[DFT (PBEsol)] YSc4N5 (Immm), shear strain of +3% between the [100] and [010] directions: total energy per atom referenced to zero strain = 5.132 meV/atom, shear stress σs = 4.634 GPa
[PET-OMat-S (machine-learned potential)] CeOTe (P3m1), ε_biax = +1.6% in the (11-20) plane: total energy per atom referenced to zero strain = 1.621 meV/atom, mean biaxial stress (tension positive) = 0.597 GPa
[PET-OMAD-S (machine-learned potential)] w-BN (P63mc), +2.25% shear strain between [1-100] and [11-20]: total energy per atom referenced to zero strain = 3.325 meV/atom, shear stress σs = 8.064 GPa
[EAM (force field)] Co2Ag3Cu11 (P3m1), uniaxial strain ∥ [0001]: -2.4%, transverse dimensions constant: total energy per atom referenced to zero strain = 5.560 meV/atom, uniaxial stress (tension positive) = -5.840 GPa
[DFT (PBE)] SrTl (Pm-3m), ε_biax = +2.4% in the (001) plane (remark: doubtful): total energy per atom referenced to zero strain = 6.872 meV/atom
[PET-OMAD-S (machine-learned potential)] Na2LiF3 (P-3m1), -1% biaxial strain in the (0001) plane: total energy per atom referenced to zero strain = 0.763 meV/atom, mean biaxial stress (tension positive) = -1.145 GPa
[Stillinger-Weber (force field)] CdZn5S6 (Cm), ε_biax = +0.8% in the (100) plane: total energy per atom referenced to zero strain = 0.948 meV/atom, mean biaxial stress (tension positive) = 0.926 GPa
[MACE-MPA-0 (machine-learned potential)] Hf2CoPt3Si4 (P-4m2), +4.5% biaxial (001) strain at constant perpendicular cell length: total energy per atom referenced to zero strain = 58.42 meV/atom, mean biaxial stress (tension positive) = 11.88 GPa